DFT results

formula	symmetry	functional	result
Ag3SnTe4	I-42m	r2SCAN+rVV10	Ag 4d projected DOS at the Fermi level (states/eV per Ag atom) 0.24; Sn 5s projected DOS at the Fermi level (states/eV per Sn atom) 0.011; Sn 5p projected DOS at the Fermi level (states/eV per Sn atom) 0.050; Te 5s projected DOS at the Fermi level (states/eV per Te atom) 0.006; Te 5p projected DOS at the Fermi level (states/eV per Te atom) 0.80
HfZrZn2	P4/mmm	r2SCAN	Hf 5d projected DOS at the Fermi level (states/eV per Hf atom) 0.30; Zr 4d projected DOS at the Fermi level (states/eV per Zr atom) 0.32; Zn 3d projected DOS at the Fermi level (states/eV per Zn atom) 0.005
Rh3Sb2Te2	P21/c	r2SCAN	Rh 4d projected DOS at the Fermi level (states/eV per Rh atom) 0.44; Sb 5s projected DOS at the Fermi level (states/eV per Sb atom) 0.059; Sb 5p projected DOS at the Fermi level (states/eV per Sb atom) 0.33; Te 5s projected DOS at the Fermi level (states/eV per Te atom) 0.035; Te 5p projected DOS at the Fermi level (states/eV per Te atom) 0.27
Na4Ce3MnSe8	R-3m	r2SCAN+rVV10	Ce 5d projected DOS at the Fermi level (states/eV per Ce atom) 0.009; Ce 4f projected DOS at the Fermi level (states/eV per Ce atom) 4.66; Mn 3d projected DOS at the Fermi level (states/eV per Mn atom) 0.005; Se 4p projected DOS at the Fermi level (states/eV per Se atom) 0.006